DFT results

According to HSE06, hexagonal Mg$_3$BN$_3$ [P-6m2] has a ΔE$_f$ of -0.9 eV per atom.